[PBE0-D3(BJ)] gas-phase reaction AlHI2 → AlI2 + H (remark: not checked against measurements): reaction enthalpy ΔrH at T = 298 K = 313.5 kJ mol⁻¹, ΔS_rxn (298 K, 1 bar) = 115 J/(mol K)